DFT results

silicon (amorphous, hydrogenated, 10 at.% H, cell formula H12Si108), one HCl molecule, most stable site in a single supercell, center 2.38 Å from the nearest unperturbed host atom, shortest guest–host distance d(H–Si) = 2.23 Å, static; r²SCAN+rVV10 (remark: a learned potential made the glass; for the intact gas, which may also react with the glass); net Bader charge on the molecule -0.15 e; internuclear distance of the molecule's bond 1.346 angstrom; maximum host-atom displacement 0.21 angstrom; glass strain energy 0.10 eV
a-Al3O3N, one H2O molecule, most stable site in a single supercell, center 2.27 Å from the nearest unperturbed host atom, shortest guest–host distance d(H–O) = 1.58 Å, static; r²SCAN+rVV10 (remark: a learned potential made the glass; for the intact gas, which may also react with the glass); net Bader charge on the molecule -0.07 e; bond length (maximum over the molecule's bonds) 1.013 angstrom; maximum host-atom displacement 0.33 angstrom; glass strain energy 0.71 eV
a-ZrO2, one H2 molecule, most stable site in a single supercell, center 2.21 Å from the nearest unperturbed host atom, shortest guest–host distance d(H–O) = 2.28 Å, static; r²SCAN+rVV10 (remark: a learned potential made the glass; bonds of the glass change; for the intact gas, which may also react with the glass); net Bader charge on the molecule -0.01 e; internuclear distance of the molecule's bond 0.748 angstrom; maximum host-atom displacement 0.34 angstrom; glass strain energy 0.08 eV
amorphous SiOCN network in which 11% of the atoms are hydrogen (simulation cell Si40O40N18C10H14), one N2 molecule, most stable site in a single supercell, center 2.78 Å from the nearest unperturbed host atom, shortest guest–host distance d(N–H) = 2.70 Å, static; r²SCAN+rVV10 (remark: the glass is a bond-switching model; for the intact gas, which may also react with the glass); net Bader charge on the molecule -0.01 e; internuclear distance of the molecule's bond 1.113 angstrom; maximum host-atom displacement 0.04 angstrom; glass strain energy 0.00 eV
amorphous sp²-bonded BN, one HF molecule, at one cell's bottleneck, in a ring of 9 B and 9 N atoms, centred 2.15 Å from the nearest atom of the undisturbed glass, closest contact H to N 1.45 Å, at the transition state; r²SCAN+rVV10 (remark: the glass is a bond-switching model; for the intact gas, which may also react with the glass); net Bader charge on the molecule -0.10 e; internuclear distance of the molecule's bond 0.979 angstrom; maximum host-atom displacement 0.29 angstrom; glass strain energy 0.30 eV
amorphous silicon oxyfluoride (SiOF) whose F atomic fraction is 7% (represented by Si36F8O68), one triplet O2 molecule, at one cell's bottleneck, in a ring of 9 Si and 9 O atoms, centred 1.72 Å from the nearest atom of the undisturbed glass, closest contact O to F 2.45 Å, at the transition state; r²SCAN+rVV10 (remark: the glass is a bond-switching model; the search can miss sites where the gas takes an electron or reacts); net Bader charge on the molecule -0.03 e; molecular spin moment ratio μ_mol/μ_free 0.98; internuclear distance of the molecule's bond 1.225 angstrom; maximum host-atom displacement 0.81 angstrom; glass strain energy 0.54 eV
P-doped silica glass (PSG, atomic P/Si = 1/8, Si32P4O74 supercell), one CO molecule, most stable site in a single supercell, center 3.23 Å from the nearest unperturbed host atom, shortest guest–host distance d(C–O) = 3.14 Å, static; r²SCAN+rVV10 (remark: the glass is a bond-switching model); net Bader charge on the molecule 0.00 e; internuclear distance of the molecule's bond 1.138 angstrom; maximum host-atom displacement 0.06 angstrom; glass strain energy 0.00 eV
a-SiCN:H with 21 at.% H (modeled as Si46N32C26H28), one triplet O2 molecule, most stable site in a single supercell, center 2.49 Å from the nearest unperturbed host atom, shortest guest–host distance d(O–H) = 2.44 Å, static; r²SCAN+rVV10 (remark: the glass is a bond-switching model; the search can miss sites where the gas takes an electron or reacts; for the intact gas, which may also react with the glass); net Bader charge on the molecule -0.06 e; molecular spin moment ratio μ_mol/μ_free 0.98; internuclear distance of the molecule's bond 1.228 angstrom; maximum host-atom displacement 0.09 angstrom; glass strain energy 0.00 eV
densified a-SiO2, one CH4 molecule, most stable site in a single supercell, center 2.91 Å from the nearest unperturbed host atom, shortest guest–host distance d(H–O) = 2.46 Å, static; r²SCAN+rVV10 (remark: the glass is a bond-switching model); net Bader charge on the molecule 0.01 e; bond length (maximum over the molecule's bonds) 1.090 angstrom; maximum host-atom displacement 0.12 angstrom; glass strain energy 0.03 eV
organosilicate glass (SiCOH) with CH3/Si = 2/3 (Si27C18O45H54 model), one HCl molecule, most stable site in a single supercell, center 2.73 Å from the nearest unperturbed host atom, shortest guest–host distance d(H–O) = 1.92 Å, static; r²SCAN+rVV10 (remark: the glass is a bond-switching model); net Bader charge on the molecule 0.00 e; internuclear distance of the molecule's bond 1.300 angstrom; maximum host-atom displacement 0.23 angstrom; glass strain energy 0.03 eV
hydrogen-free a-SiOC containing 9 at.% carbon (Si42C10O64 cell), one NO molecule, at one cell's bottleneck, in a ring of 7 Si and 7 O atoms, centred 2.29 Å from the nearest atom of the undisturbed glass, closest contact O to O 2.50 Å, at the transition state; r²SCAN+rVV10 (remark: the glass is a bond-switching model; the search can miss sites where the gas takes an electron or reacts; the barrier is only a lower bound for its path); net Bader charge on the molecule -0.02 e; molecular spin moment ratio μ_mol/μ_free 0.96; internuclear distance of the molecule's bond 1.163 angstrom; maximum host-atom displacement 0.26 angstrom; glass strain energy 0.19 eV
a-InGaZnO4, one H2 molecule, most stable site in a single supercell, center 2.01 Å from the nearest unperturbed host atom, shortest guest–host distance d(H–Zn) = 2.00 Å, static; r²SCAN+rVV10 (remark: a learned potential made the glass; for the intact gas, which may also react with the glass); net Bader charge on the molecule 0.01 e; internuclear distance of the molecule's bond 0.765 angstrom; maximum host-atom displacement 0.12 angstrom; glass strain energy 0.04 eV
OSG network (SiCOH) of composition Si32C16O48H32 whose bridging units are 25% CH2, one CO molecule, at one cell's bottleneck, in a ring of 8 Si, 2 C and 6 O atoms, centred 1.32 Å from the nearest atom of the undisturbed glass, closest contact O to H 2.35 Å, at the transition state; r²SCAN+rVV10 (remark: the glass is a bond-switching model; the top is approximate, as no saddle converged); net Bader charge on the molecule -0.03 e; internuclear distance of the molecule's bond 1.141 angstrom; maximum host-atom displacement 1.42 angstrom; glass strain energy 0.40 eV
amorphous SiN:H network in which H makes up 20% of the atoms (Si44N62H26 cell), one N2 molecule, at one cell's bottleneck, in a ring of 9 Si and 9 N atoms, centred 1.68 Å from the nearest atom of the undisturbed glass, closest contact N to H 2.06 Å, at the transition state; r²SCAN+rVV10 (remark: the glass is a bond-switching model; for the intact gas, which may also react with the glass); net Bader charge on the molecule -0.07 e; internuclear distance of the molecule's bond 1.115 angstrom; maximum host-atom displacement 0.59 angstrom; glass strain energy 0.46 eV
amorphous carbon-doped silicon oxide (SiCOH) with a methyl/Si molar ratio of one third (represented by Si30C10O55H30), one triplet O2 molecule, at the TS, bottleneck of one cell, d(center–nearest atom) = 1.77 Å in the unperturbed host, guest–host d_min = 2.37 Å for O···H; r²SCAN+rVV10 (remark: the glass is a bond-switching model; the search can miss sites where the gas takes an electron or reacts); net Bader charge on the molecule -0.03 e; molecular spin moment ratio μ_mol/μ_free 0.99; internuclear distance of the molecule's bond 1.223 angstrom; maximum host-atom displacement 1.04 angstrom; glass strain energy 0.22 eV
a-Si2N2O, one triplet O2 molecule, at the TS, bottleneck of one cell, d(center–nearest atom) = 1.92 Å in the unperturbed host, guest–host d_min = 1.99 Å for O···Si; r²SCAN+rVV10 (remark: a learned potential made the glass; the search can miss sites where the gas takes an electron or reacts; for the intact gas, which may also react with the glass; the gas reacts beyond the saddle; the gas is partly an ion, which semilocal DFT favours; some of the gas's spin passes to the glass); net Bader charge on the molecule -0.49 e; molecular spin moment ratio μ_mol/μ_free 0.74; internuclear distance of the molecule's bond 1.292 angstrom; maximum host-atom displacement 0.29 angstrom; glass strain energy 0.94 eV